* WZn6 (Fm-3m), zinc-site silver, 1 of 24 replaced: r2SCAN lattice parameter along the a axis 7.642 angstrom, mean distance between the dopant and its 10 nearest neighbours 2.728 angstrom, volume change per atom 1.010 %